{"formula": "monoclinic HfO₂", "sg": "P2₁/c", "case": "Co interstitial defect (Coᵢ), charge +3, spin 1, about Ci symmetry, nucleus: Hf with 7 O at 2.02 to 2.22 Å and 1 Co at 2.59 Å, 2.59 Å from the atom with the most spin, mean of 2 alike", "xc": "HSE06", "remark": "hardly checked against measurements for such a metal; the isotropic part lacks core polarization", "isotropic ¹⁷⁷Hf hyperfine coupling a [MHz]": -1.39, "axial ¹⁷⁷Hf hyperfine coupling b (A∥ = a + 2b) [MHz]": 0.32}